* Si: the Si(001) surface with 1 B, 1 C, 1 Si and 1 H added, structure 89db96: PBEsol energy from the start 0.14 eV